[LC-ωPBE] Si dangling bond back-bonded to three C atoms near the SiO2/4H-SiC(1-100) interface, 0.2 Å into the 4H-SiC from interface 1, total charge 0, reaction: Si• + HF → Si-F + H (remark: one path at one site in one model; the released atom ends up bonded, not free; a higher saddle may be missing; not checked against measurements): relative energy of the transition state (zero: separated neutral dangling bond and HF gas molecule) = 0.82 eV